Simulation summary

Task: estimate the BEEF-vdW result for a two-dimensional (2D) nanosheet of Re2SeTe3 (P-1, No. 2) (1 ML).
Answer: harmonic mean of the directional hole effective masses 0.969 m₀

Q: What does r²SCAN give for a neutral vacant Cl site (site 1 of 2) in Mn2Cl2BrI (Cm, No. 8) (24-atom supercell, referenced to the pure elements) (remark: doubtful: it includes the strain energy of another functional's geometry)?
A: The E_f is 4.2 eV.

Task: estimate the LDA result for a (110)-oriented BSi2P surface (I-42d, No. 122) (film 5.3 angstroms in thickness).
Answer: computed band gap Eg 0.0 eV

Task: estimate the LDA result for a (100) film of Pd2Au2Bi (about 14 Å thick (on the ordered crystal's own axes), with Pt for the outermost Au) (remark: doubtful: the cells may differ in a second way, such as a distortion that only some of them made, so their differences needn't come from the stated change).
Answer: vacuum work function 4.8 eV

Task: estimate the vdW-DF-cx result for Ca6RhPt (P-31c, No. 163).
Answer: average DOS within approximately ±0.4 eV of the Fermi level 0.519 states/eV per atom

Task: estimate the WC result for a (10-10)-oriented Al3As2Sb surface (P63mc, No. 186) (film 7.1 angstroms in thickness).
Answer: ionization energy 4.9 eV

Q: What does HSE06+D3 give for Zr4I8Br3Cl (Cm, No. 8)?
A: The crystal density is 4.436 g/cm³, the mean nearest-neighbour distance is 2.764 Å, the a-axis lattice constant is 14.72 Å, the lattice parameter b is 13.02 Å, the unit-cell edge length c is 7.520 Å and the β angle of the conventional unit cell is 120.7 degrees.

Task: estimate the HSE06 result for NaRuPb2O6 (P21/c, No. 14) (remark: doubtful: it includes the strain energy of another functional's geometry).
Answer: formation enthalpy -1.0 eV/atom

Q: What does LDA give for Au6Ag5Cu (Immm, No. 71) (remark: doubtful: it includes the strain energy of another functional's geometry)?
A: The formation enthalpy is 0.0 eV/atom.

Q: What does r²SCAN give for Cl substituting for S in Na3VO3S (R3c) (1 in 4)?
A: The substitutional energy is 0.4 eV.

Q: What does PET-OMat-S (machine-learned potential) give for a neutral vacant Ir site (5-fold site) in La2Ir3ZnGe4 (C222, No. 21) (30-atom supercell, referenced to the pure elements)?
A: The E_f is 1.2 eV.

Q: What does GGA-PBEsol give for a neutral Ca-on-Al antisite defect in CaMg8Al4 (C2/m, No. 12) (26-atom supercell, referenced to the pure elements)?
A: The E_f is 0.9 eV.